{"formula": "Au2 Cu1 Ge4", "sg": "R-3m", "xc": "PET-OMat-S (machine-learned potential)", "formation energy [eV/atom]": 0.1}
{"formula": "N1 Ti3", "sg": "P6_322", "xc": "PBEsol", "formation energy [eV/atom]": -1.1}
{"formula": "Nb2WSi3C6", "sg": "P3m1", "xc": "PET-OMat-S (machine-learned potential)", "formation energy [eV/atom]": 0.1}
{"formula": "Zn2InSb2", "sg": "P-3m1", "xc": "r2SCAN", "formation energy [eV/atom]": 0.0}